Calculated properties

- orthorhombic LiSr₃Ti₅Ta₃O₂₁(112) surface [Cmc2₁, No. 36]: r2SCAN specific surface energy 1.1 J/m^2
- orthorhombic Ba₂CdSe₃ [Pnma, No. 62]: Boltzmann equation in r2SCAN+rVV10 off-diagonal share of the lattice thermal conductivity at 300 K from r2SCAN Boltzmann transport 9.91 %, r2SCAN+rVV10 anisotropy ratio (max/min) of the lattice thermal conductivity at 300 K 1.79, vdW-corrected r2SCAN phonon thermal conductivity κph in the direction of poorest heat conduction at 300 K 1.08 W/m·K, mean relative phonon linewidth at 300 K (dispersion-corrected r2SCAN) 1.8 %, direction-averaged lattice contribution to the thermal conductivity at 300 K from Boltzmann transport theory at the r2SCAN level 1.42 W/m·K
- chalcopyrite ZnSiAs₂: AMSET without the carriers' screening of phonons (r2SCAN's bands fitted to HSE06's, with spin-orbit coupling) ratio of POP to total scattering rate for electrons in the pristine crystal at T = 600 K 90 %, AMSET n-type PF_best/PF_worst at 600 K and the optimal doping for the best axis 1.2, n-type PF_max at 600 K (AMSET, best axis) 74.7 μW/(cm K²), electrical conductivity at an electron concentration of 10¹⁹ cm⁻³ and 600 K (AMSET) 198 S/cm, μn from AMSET at 600 K and 10¹⁹ electrons/cm³ 124 cm²/(V s)
- monoclinic Ni₃Sn₄(510) surface [C2/m, No. 12], non-spin-polarized: r2SCAN specific surface energy 1.1 J/m^2